DFT results

A surface In atom (bonded to 5 O, and to O of the adsorbate; 1.4 Å below the adsorbate-free surface's top heavy atom; one of 2 alike) beside the adsorbed product of the step OH* + AcOH → OAc* + H2O on hydroxylated bixbyite In₂O₃(111) surface with 3.4 bridging OH groups per nm² (adsorbed at an areal density of 0.56/nm²) was studied in HSE06 ΔSCF on r2SCAN+rVV10 geometries (remark: its calibration, in a metal, may not carry over; the product may have lower forms), where its core-level In 3d5/2 binding energy (from the vacuum level of the adsorbate-free surface, calibrated to one measured line) equals 448.37 eV.